First-principles data

DFT-r2SCAN run on Pd_Zr in a-ZrB2, mean value over the sites sampled (remark: not checked against measurements; a learned potential made the glass; some hops differ from the host atom's; some hops end in hardly any well; sites were chosen for an easy hop of the host's atom) finished: activation energy of the vacancy hop relative to Zr's own (barrier difference less binding) = -0.82 eV